Calculated properties

When rhodium-site silver (Ag(Rh)) in Hf3RhCu2Al3 intermetallic (P31m) (1 in every 6 substituted) is calculated with r2SCAN+rVV10, the substitution energy is 2.10 eV.

We ran WC on tin-site aluminum (Al(Sn)) in zirconium tin germanide (Zr5SnGe2) (Fmmm) (1 in every 4 substituted) (remark: doubtful: it includes the strain energy of another functional's geometry) and found that its substitution energy is 0.91 eV.

When Ga substituting for In in Ti5In2 (C2/m) (1 in 8) is calculated with r2SCAN, the substitution energy is -0.50 eV.

We ran HSE06 on S substituting for Cl (site 2 of 4) in AgCl (R3m) (1 in 16) (remark: doubtful: it includes the strain energy of another functional's geometry) and found that its substitution energy is 2.49 eV.

When aluminum-site germanium (Ge(Al)) in lithium copper aluminum selenide (LiCuAl2Se4) (I-42m) (1 in every 8 substituted) is calculated with r2SCAN, the substitution energy is 2.55 eV.

When Sb substituting for Si in Y2Cr2CSi2 (C2/m) (1 in 8) is calculated with BEEF-vdW (remark: doubtful: it includes the strain energy of another functional's geometry), the substitution energy is 0.90 eV.

When arsenic-site silicon (Si(As)) (site 2 of 4) in Al5As4Sb (Cm) (1 in every 20 substituted) is calculated with LDA (remark: doubtful: it includes the strain energy of another functional's geometry), the substitution energy is 1.93 eV.

We ran HSE06 on aluminum-site nickel (Ni(Al)) in barium lanthanum aluminum germanide (BaLaAl2Ge2) (P-3m1) (1 in every 8 substituted) (remark: doubtful: it includes the strain energy of another functional's geometry) and found that its substitution energy is -0.43 eV.

We ran LDA on francium-site radium (Ra(Fr)) in francium scandium selenide (FrScSe2) (P6_3/mmc) (1 in every 8 substituted) (remark: doubtful: it includes the strain energy of another functional's geometry) and found that its substitution energy is -0.48 eV.

When selenium-site antimony (Sb(Se)) (site 1 of 6) in WTaSSe3 (Cm) (1 in every 12 substituted) is calculated with HSE06+D3(BJ) (remark: doubtful: it includes the strain energy of another functional's geometry), the substitution energy is 1.98 eV.

When nickel-site cadmium (Cd(Ni)) in Ni3Sn intermetallic (P6_3/mmc) (1 in every 18 substituted) is calculated with PBEsol, the substitution energy is 1.12 eV.

When S substituting for Te (3-fold site) in In3Te4 (R-3m) (1 in 16) is calculated with PET-MAD-S 1.6 (machine-learned potential) (remark: doubtful: it includes the strain energy of another functional's geometry), the substitution energy is -0.40 eV.